Calculated properties

compound	space group	system	expt.	functional	remark	result
UFeGa	P-62m, #189	uniaxial strain ∥ [0001]: +2.4%	-	PBEsol+SOC	doubtful	density of electronic states g(E) within roughly 0.2 eV on either side of the Fermi level 1.750 states/eV per atom; largest on-site spin moment 0.566 μB; largest magnitude of the atomic orbital moment μL 0.507 μB
HfZrTaS6	P3m1	at 2 GPa	-	TASK	-	density of electronic states g(E) within roughly 0.2 eV on either side of the Fermi level 0.256 states/eV per atom
PbCdSe2	P4/mmm, #123	-	-	HSE	-	density of electronic states g(E) within roughly 0.2 eV on either side of the Fermi level 0.090 states/eV per atom
Ni3Cu2Co2	C2/m, #12	-	-	GGA-PBEsol	-	density of electronic states g(E) within roughly 0.2 eV on either side of the Fermi level 1.049 states/eV per atom; spin polarisation in the vicinity of the Fermi level -66.63 %; largest on-site spin moment 1.627 μB
Fe6GaIn	P4/mmm, #123	in the Fe6GaAl lattice	-	HSE	doubtful: it relaxed to a cell whose proportions differ from the given one's by over 8%	density of electronic states g(E) within roughly 0.2 eV on either side of the Fermi level 0.329 states/eV per atom; spin polarisation in the vicinity of the Fermi level -36.52 %; largest on-site spin moment 3.040 μB
full-Heusler MnCo2Si	-	-	ordered moment = 3.57 μB (Heusler, for Mn)	SCAN	-	density of electronic states g(E) within roughly 0.2 eV on either side of the Fermi level 0.279 states/eV per atom; ⟨vF⟩ 5.604 10⁵ m/s; spin polarisation in the vicinity of the Fermi level 99.67 %; largest on-site spin moment 3.111 μB
AgAl4	R-3m, #166	uniaxial strain ∥ [1-100]: -3.6%	-	r²SCAN	-	density of electronic states g(E) within roughly 0.2 eV on either side of the Fermi level 0.289 states/eV per atom; strain energy Es 7.876 meV atom⁻¹; longitudinal stress in uniaxial tension (+) or compression (−) -4.554 GPa
Mg2RuPdZn	Imm2, #44	-	-	WC	-	density of electronic states g(E) within roughly 0.2 eV on either side of the Fermi level 0.350 states/eV per atom
Pd8Al	C2/m, #12	in the Au8Al lattice	-	DFT-LDA	doubtful	density of electronic states g(E) within roughly 0.2 eV on either side of the Fermi level 1.316 states/eV per atom
TaGe	P63/mmc, #194	-	-	revTPSS	-	density of electronic states g(E) within roughly 0.2 eV on either side of the Fermi level 0.491 states/eV per atom; ⟨vF⟩ 5.722 10⁵ m/s
Pd5Ag2Te	I4mm, #107	uniaxial strain ∥ [001]: +1.2%	-	rSCAN	-	density of electronic states g(E) within roughly 0.2 eV on either side of the Fermi level 0.422 states/eV per atom
LaLuAsBi	R3m	+1.5% biaxial strain in the (0001) plane	-	GGA-PBEsol	-	density of electronic states g(E) within roughly 0.2 eV on either side of the Fermi level 0.175 states/eV per atom; ⟨vF⟩ 5.707 10⁵ m/s; strain energy Es 3.405 meV atom⁻¹; average in-plane normal stress (+ tensile, − compressive) 1.344 GPa
ZrRu3N4	Cmmm	at 3 GPa	-	rev-vdW-DF2	-	density of electronic states g(E) within roughly 0.2 eV on either side of the Fermi level 0.937 states/eV per atom
InAlSb2	P63mc, #186	-	-	rev-vdW-DF2	-	density of electronic states g(E) within roughly 0.2 eV on either side of the Fermi level 0.387 states/eV per atom
RuRhFe2P4	Pm, #6	-	-	TM	-	density of electronic states g(E) within roughly 0.2 eV on either side of the Fermi level 0.345 states/eV per atom; spin polarisation in the vicinity of the Fermi level -14.38 %; largest on-site spin moment 0.382 μB
HgGaTe2	I4/mcm	-	-	optB86b-vdW	-	density of electronic states g(E) within roughly 0.2 eV on either side of the Fermi level 0.513 states/eV per atom